Calculated properties

SrI₂ (strontium iodide) in Fm3̄m
functional: DFT-r2SCAN
relative energy of the rutile phase: -34 meV/atom